CaY3, (0001) film, about 11 Å thick ({0001} on the underlying hexagonal axes), with La for the outermost Ca / SG4 / mean density of states in a window of roughly ±0.2 eV centred on E_F 1.984 states/eV per atom
VRu, (110) slab, t ≈ 13 Å, outermost Ru atoms replaced with Cu / DFT-r2SCAN (remark: doubtful) / electron work function 4.40 eV
MgHOF in Pnma, P_O defect, sublattice concentration 1/8 / DFT-HSE06 / cell parameter a 10.30 Å / lattice parameter b 3.092 Å / lattice constant c 4.983 Å / avg. dopant–NN distance 1.385 Å / lattice volume change on a per-atom basis 9.403 %
(11-20)-oriented Zr2TiVN4 surface in R3m, film thickness 7.7 Å / DFT-r2SCAN / mean density of states in a window of roughly ±0.2 eV centred on E_F 0.506 states/eV per atom